{"formula": "TaN", "sg": "P-6m2, No. 187", "case": "one I atom captured by the N monovacancy", "xc": "PBEsol on rescaled r2SCAN geometries", "remark": "not checked against measurements; the small cell strains the interstitial, raising its energy; the small cell strains the trapped impurity, raising its energy", "common logarithm of the vacancy content per matrix atom that puts half of the I in I–vacancy complexes at 100 °C": -112.0, "common logarithm of the vacancy content per matrix atom that puts half of the I in I–vacancy complexes at 400 °C": -61.9, "common logarithm of the vacancy content per matrix atom that puts half of the I in I–vacancy complexes at 800 °C": -38.6}